formula & symmetry & case & functional & remark & result \\
\hline
Al(C$_{2}$H$_{5}$)I$_{2}$ on the Al-terminated (110) surface of D0₂₃ ZrAl$_{3}$ & - & - & detailed balance with unit sticking on r2SCAN+rVV10//rev-vdW-DF2 & the same calculation in rev-vdW-DF2 missed its lab check on binding energies; some starts fell apart, so it may be short-lived & desorption rate constant at 200 °C, log10(k/s⁻¹) -5.6; desorption rate constant at 300 °C, log10(k/s⁻¹) -1.5; desorption rate constant at 400 °C, log10(k/s⁻¹) 1.3 \\
Al$_{3}$InP$_{4}$ & No. 215 & F$_{\mathrm{i}}$ center, alloy with ordered site occupancies & HSE06 & - & d$_{NN}$(F–P) at q = +1 1.74 Å; d$_{NN}$(F–Al) at q = -1 2.08 Å \\
amorphous GaZnO_x (Ga/Zn = 5/1) & - & O atom (bonded to 3 Ga at 1.78 to 2.09 Å), quenched structure 7, no defects & r²SCAN & such values missed their lab check; a learned potential made the glass & oxygen-17 quadrupolar coupling C_Q 5.29 MHz; quadrupolar asymmetry 0.59 \\
the reaction Al(CH3)2Cl* → Al(CH3)2* + Cl* on Al/Ni-terminated NiAl(110) precovered with 3.0 (EtCp) per nm² & - & 1.64 nm² cell & rev-vdW-DF2 & this method missed its lab check on clean surfaces' barriers; getting through the layer probably has a higher barrier & E$_{TS}$ relative to the gas-phase reactant 0.18 eV \\
SiO2 on the polar faces of Al0.25Ga0.75N & - & O atom (bonded to 1 Si at 1.60 Å and 1 Ga at 1.81 Å with an angle of 120°; 3.1 Å from the defect's centre; 0.9 Å into the amorphous SiO2 from the interface at the metal face (0001) of Al0.25Ga0.75N) at a Ga dangling bond (backed by three N) (charge 0; spin moment 1 μB; 0.5 Å into the Al0.25Ga0.75N from the interface at the metal face (0001) of Al0.25Ga0.75N) in a stack & PBEsol ΔSCF on HSE06 geometries & atoms' shifts narrowly missed their lab check; one small model of the interface; the mean of any spin-split line & core-level shift (CLS) of O 1s from its mean binding energy inside the pristine (defect-free) amorphous SiO$_{2}$ -1.59 eV \\
monoclinic HfO2(001) between Ti3AlC(001) electrodes & - & O atom (bonded to 1 Si at 1.63 Å, 1 Hf at 2.04 Å and 1 Ti at 2.07 Å; bonded to the added Si; 2.0 Å into the monoclinic HfO2(001) from the electrode's outer plane) at Si on Hf's site (2.9 Å into the monoclinic HfO2(001) from the electrode's outer plane) in a stack & LAK ΔSCF on r2SCAN geometries & atoms' shifts narrowly missed their lab check; one small model of the interface; the stack's own moments are left out & O 1s core-level shift (CLS) referenced to the same atom in the defect-free cell 1.11 eV \\
clean TiN(100) slab & - & C atom (in C3H8N; bonded to 3 H and C) of the adsorbed product of the step Zr(NEtMe)4 → Zr(NEtMe)3* + NEtMe*, adsorbed at an areal density of 0.86/nm² & r2SCAN ΔSCF on r2SCAN+rVV10 geometries & not checked against measurements; the product may have lower forms & initial-state part of the C 1s shift (relative to C bonded to 3 H and C in gaseous Zr(NEtMe)4, after adding the adsorbate-free surface's work function) 0.28 eV \\
substitutional fluorine impurity (F_O) in amorphous InGaZnO$_{4}$ & - & first coordination shell of the O site before defect formation: Ga 1.90 Å, Zn 2.13 Å, In 2.18 Å, In 2.25 Å & DD-PBE0 & a learned potential made the glass; not checked against measurements; one site in one model; one of its charges may have a lower form & (+/-) defect level below the bottom of the conduction band -0.20 eV \\
amorphous InGaO_x (In/Ga = 1/2) & - & In atom (bonded to 5 O; to 6 O without the defect; 3.21 Å from the defect) at an O vacancy (charge +2; the missing O was bonded to 3 Ga; nearest metals Ga at 2.1 Å, Ga at 2.4 Å, Ga at 2.5 Å, In at 3.2 Å and Ga at 3.3 Å) & HSE06 on r2SCAN geometries & such values missed their lab check, which had only other elements; a learned potential made the glass & ¹¹⁵In quadrupolar coupling constant C_Q -391 MHz \\
single Co atom adsorbed on Cu(100) at a biaxial strain of −3% & - & - & transition-state theory on RPBE with r2SCAN+rVV10's prefactor & not checked against measurements; the prefactor is assumed, and may be tenfold off & single-path rate of place exchange between adatom and surface atom at 25 °C 0.00090 s⁻¹; single-path rate of place exchange between adatom and surface atom at 100 °C 1.2 s⁻¹; single-path rate of place exchange between adatom and surface atom at 250 °C 4600 s⁻¹; single-path rate of place exchange between adatom and surface atom at 400 °C 440000 s⁻¹ \\
reaction Ru(CH2CHCH2)2(cod)* → Ru(CH2CHCH2)(CH2CCH2)(cod)* + H* on Ru(0001) precovered with 7.5 O per nm² & - & 1.59 nm² cell, cod: 1,5-cyclooctadiene & harmonic transition-state theory on r2SCAN+rVV10//rev-vdW-DF2 & the same calculation in rev-vdW-DF2 missed its lab check on clean surfaces' barriers; may be too fast, as any rise to the separated fragments isn't counted & log10 of the forward rate constant in s⁻¹ at 200 °C 3.2; log10 of the forward rate constant in s⁻¹ at 300 °C 4.9; log10 of the forward rate constant in s⁻¹ at 400 °C 6.0 \\
initially bare GaN(10-10), after adsorbing 12.2 H per nm² & - & reaction H(g) → H(surface), 0.99 nm² cell & r2SCAN+rVV10 & not checked against measurements & ΔE$_{r}$ averaged over coverage from 0 to this value -3.28 eV \\
amorphous In-Ga-Zn oxide (In:Ga:Zn = 2:2:1) & - & O atom (of a hydroxyl; neighbours In at 2.17 Å (which has 5 O), In at 2.28 Å (6 O); H at 0.970 Å; 0.97 Å from the defect) at interstitial H (charge -1; as a hydroxyl; nearest metals In at 2.6 Å, Ga at 2.7 Å, In at 2.8 Å, Ga at 2.8 Å and In at 2.8 Å) & HSE06 ΔSCF on r2SCAN geometries & a learned potential made the glass; metals trap two of the electrons, and in HSE06 such forms are almost never as stable as charge +1; includes a lasting rearrangement of the glass; without the cell's charged background, about 0.2 eV higher per unit of positive charge & O 1s BE shift vs. mean O BE of the defect-free film 0.76 eV \\
third transition state in the aqueous cleavage of the Si-O bond of SiF-O at a corner of the prism Si6O9, on the edge between its two triangles, whose other corners bear H (a cluster model of SiO2) by HF2⁻ & - & 3 further explicit waters, etchant at 1 mol/L, associative path; at this point: H transfer & ωB97M-V/SMD//B3LYP-D4 & - & Si–O(leaving group) Wiberg bond index 0.39; IAO-derived charge of the silicon center 1.92 e; charge of the departing O atom in the intrinsic atomic orbital basis -0.91 e \\
Cd substituting for Al at the Σ7 (321)[-111] symmetric tilt grain boundary in fcc Al & - & one Cd atom per 0.30 nm² of boundary, pulled along its normal at 0 K with the lateral lattice held, 52-site bicrystal 4.9 Å across at its narrowest with boundaries 14 Å apart, strain counted from the clean bicrystal's length, tension positive & RPBE & not fully relaxed & tensile stress at 16.5% strain 4.1 GPa; tensile stress at 24% strain 3.9 GPa \\
α-cristobalite SiO$_{2}$(101) with a single-silanol density of 4.9 nm⁻² & - & band of the Si-O stretch of OH bonded to Si (mixed with the bend of OH bonded to Si; motion of the slab's own bonds; 5 modes per cell) at the reacting site before the step O-SiMe3* + HfCl4 → O-HfCl3* + SiMe3Cl (earlier: SiMe3(NMe2) binds at O-H and loses NMe2 as HNMe2), in-plane cell area of 1.6 nm² & PBEsol & not checked against measurements & IR intensity per cell from the dynamic dipole normal to the surface 340 km/mol \\
silicon-rich hydrogenated amorphous silicon nitride (SiN:H) with 13% H (modelled as Si52N56H16) & - & one NH3 molecule, at one cell's lowest site, centred 2.31 Å from the nearest atom of the undisturbed glass, closest contact N to Si 1.99 Å, at rest & r2SCAN+rVV10 & the glass is a bond-switching model; for the intact gas, which may also react with the glass & harmonic vibrational frequency of the guest's highest mode with the glass atoms frozen 3500 cm^-1; 2nd highest harmonic eigenfrequency of the guest with the glass immobilised 3440 cm^-1; harmonic vibrational frequency of the guest's 3rd highest mode with the glass atoms frozen 3300 cm^-1; 4th highest harmonic eigenfrequency of the guest with the glass immobilised 1630 cm^-1; 5th highest harmonic eigenfrequency of the guest with the glass immobilised 1580 cm^-1; 6th highest harmonic eigenfrequency of the guest with the glass immobilised 1280 cm^-1 \\
inward sulfur diffusion at IrSi(011) (Si-terminated) & - & axes b < a < c, 1.3 S atoms/nm², from its most stable site on the surface to that up to 2.15 Å deep & BEEF-vdW + harmonic transition-state theory on rescaled rev-vdW-DF2 geometries and vibrations & not checked against measurements; a whole plane shifted sideways, so it may depend on the slab's size; a lower route may have been missed; the saddle leads to a state with a displaced host atom & decimal logarithm of the rate constant k in reciprocal seconds at 200 °C -33.4; decimal logarithm of the rate constant k in reciprocal seconds at 300 °C -25.4; decimal logarithm of the rate constant k in reciprocal seconds at 400 °C -19.7 \\
ZrSi2 & Cmcm & Os on Zr's site & r²SCAN & not checked against measurements & heat of solution of osmium (references: bulk Os and bulk Zr) 3.35 eV \\
Ir(CH$_{2}$CH)* → Ir* + CH$_{2}$CH* on the Ir(100) surface & - & - & harmonic transition-state theory on RPBE//rev-vdW-DF2 & - & log10 of the forward rate constant in s⁻¹ at 200 °C 6.4; log10 of the forward rate constant in s⁻¹ at 300 °C 7.5; log10 of the forward rate constant in s⁻¹ at 400 °C 8.3; log10 of the backward rate constant in site⁻¹ s⁻¹ at 300 °C and unit coverages 6.7 \\
Si(NH$_{2}$)$_{3}$-NH$_{2}$ + NH$_{4}$⁺/HF$_{2}$⁻ reaction in water (Si–N cleavage, silicon nitride cluster model) & - & associative route in 1 M pre-associated etchant with 3 extra explicit solvent waters & ωB97M-V/SMD//B3LYP-D4 & this method missed its lab check & TS2 free energy referenced to the free reactants (H-transfer step, T = 25 °C) -21.9 kJ mol⁻¹; Gibbs free energy of the third intermediate (adduct) relative to the separated reactants at 25 °C -35.7 kJ mol⁻¹ \\
monoclinic zirconium oxide & - & La$_{\mathrm{Zr}}$-La$_{\mathrm{Zr}}$ complex, charge -1, spin 1/2, about C1 symmetry, nucleus: O with 3 Zr at 2.06 to 2.15 Å, 2.56 Å from the atom with the most spin & PBEsol on HSE06 geometries & this charge is never the stable one; the sign means little, as η is near 1 & ¹⁷O nuclear quadrupole coupling e²Qq/h 1.27 MHz \\
an α-In2Se3-type monolayer of In2SeTe2 (Te-In-Se-In-Te from the bottom) & - & in a form with sixfold metals and the middle anion centred (AbCaB), on its own relaxed lattice & r²SCAN & not checked against measurements & ΔE relative to the polar phase 357.38 meV per 5-atom cell \\
crystalline germanium (Fd-3m) with 6.8×10²⁰ cm⁻³ of magnesium impurities occupying 1.56% of the lattice sites & - & neutral dopants on a regular lattice, r2SCAN cell of the dopant-free crystal, SOC off, L valley used for the CBM & r²SCAN & not checked against measurements & shift caused by doping in the lowest of the levels split from the top of the valence band -0.686 eV; spectral weight in the lowest-energy level arising from valence band edge splitting 13 %; energy of the second-lowest VBM-derived level in the doped crystal relative to the undoped VBM 0.204 eV; spectral weight carried by the second-lowest component of the split valence band maximum 84 % \\
gaseous Si(NCO)2 & - & name: bis(isocyanato)silicon & binary-encounter-Bethe (BEB) theory on G0W0 levels//ωB97X-D3(BJ) & not checked against measurements & electron energy at the peak of the ionisation cross section 84 eV \\
the reaction cyclo[C(O)CH2CH2CCHCH2CH2CH]* → cyclo[C(O)CCH2CH2CHCCH2CH2]* + H* on Pt(111) & - & - & r2SCAN+rVV10//rev-vdW-DF2 & not checked against measurements & reaction energy with each species adsorbed separately -0.24 eV \\
4H-SiC(0001) with single-bilayer steps and hydrogen passivation everywhere but the reaction site & - & reaction SiH3* + H* → SiH2* + H2(g) (elimination from an adsorbed fragment; the group's H leaves with the other site's H) at an atom of a step's edge and a top atom bonded to it (C-SiH3 and Si-H), A = 2.62 nm² per surface cell & RPBE//r2SCAN+rVV10 & not checked against measurements & reaction energy including product desorption 1.50 eV; energy of reaction to the adsorbed products (desorption not included) 1.50 eV; E$_{des}$ of the gaseous product -0.01 eV \\
amorphous indium gallium zinc oxide with an atomic ratio of In:Ga:Zn = 2:3:1 & - & O atom (of a hydroxyl; neighbours Zn at 1.88 Å (which has 4 O), In at 2.11 Å (6 O); H at 0.980 Å; 0.98 Å from the defect) at interstitial H (charge -1; as a hydroxyl; nearest metals Zn at 2.3 Å, Ga at 2.5 Å, In at 2.7 Å, In at 3.0 Å and Ga at 3.1 Å) & HSE06 ΔSCF on r2SCAN geometries & a learned potential made the glass; it may ionize in a larger cell; metals trap two of the electrons, and in HSE06 such forms are almost never as stable as charge +1; includes a lasting rearrangement of the glass; without the cell's charged background, about 0.2 eV higher per unit of positive charge & O 1s BE shift vs. mean O BE of the defect-free film 0.66 eV \\
reaction Ti(CH3)2Cp2(g) + 2 SiH4(g) → TiSi2(s) + 4 C2H2(g) + 4 CH4(g) & - & - & ωB97M(2) with measured sublimation enthalpies and rev-vdW-DF2's formation energy of the solid & the same calculation in ωB97M-V missed its lab check & reaction enthalpy at 298 K 3.83 eV \\
cyclo[C(CH$_{2}$CH$_{2}$)CHCHCHCH]* + * → cyclo[C(CHCH$_{2}$)CHCHCHCH]* + H* on RuAl(110) (Al/Ru-terminated) & - & - & harmonic transition-state theory on RPBE//rev-vdW-DF2 & - & log10 of the forward rate constant in s⁻¹ at 200 °C 10.7; log10 of the forward rate constant in s⁻¹ at 300 °C 11.0; log10 of the forward rate constant in s⁻¹ at 400 °C 11.3; log10 of the backward rate constant in site⁻¹ s⁻¹ at 300 °C and unit coverages 5.0 \\
elemental silicon (Si) & - & Zn$_{\mathrm{Si}}$-Cr$_{\mathrm{i}}$ complex, total magnetic moment 4 μB for q = 0 and 5 μB for q = -1 & DD-r2SCAN & - & (0/-) defect level above the top of the valence band 0.84 eV; (0/-) defect level below the bottom of the conduction band 0.30 eV \\
elementary step *CH$_{3}$NCHC(CH$_{2}$)OH → *CH$_{3}$NCHC(CH$_{2}$)O + *H on the Ni/Si-terminated (010) facet of NiSi in the cell setting with b < a < c & - & - & r2SCAN+rVV10//rev-vdW-DF2 & not checked against measurements & reaction energy with each species adsorbed separately -1.02 eV \\